1. amorphous InGaZnO4 (cooled at 3 K/ps), Zn atom (bonded to 3 O; to 4 O without the defect; 2.83 Å from the defect) at interstitial H (charge -1; as a hydroxyl; nearest metals In at 2.5 Å, In at 2.5 Å, In at 2.7 Å, Zn at 2.8 Å and Zn at 2.8 Å): HSE06 on r²SCAN geometries (remark: such values missed their lab check; a learned potential made the glass; it may ionize in a larger cell; metals trap two of the electrons, and in HSE06 such forms are almost never as stable as charge +1; includes a lasting rearrangement of the glass) zinc-67 quadrupolar coupling C_Q 25.8 MHz